DFT results

With DFT-r2SCAN, we obtain for Sc4SbTe4 in C2/m, monoclinic (uniaxially strained by -2% along [001]) a DOS near E_F (about ±0.2 eV) of 0.343 states/eV per atom, an E_strained − E_unstrained of 2.263 meV/atom and a longitudinal stress in uniaxial tension (+) or compression (−) of -1.321 GPa.

Calculations on Ti2PtSi2 in P4/mbm, tetragonal with BLYP yield a DOS near E_F (about ±0.2 eV) of 0.694 states/eV per atom.

With AM05, we obtain for V3CrRu4 in Im-3m, cubic a DOS near E_F (about ±0.2 eV) of 1.201 states/eV per atom, a spin polarization ratio near the Fermi energy of 31.99 % and a highest spin magnetic moment among all atomic sites of 2.301 Bohr magnetons.

With MVS, we obtain for Ta4SiC2Sb in P-6m2, hexagonal a DOS near E_F (about ±0.2 eV) of 0.369 states/eV per atom.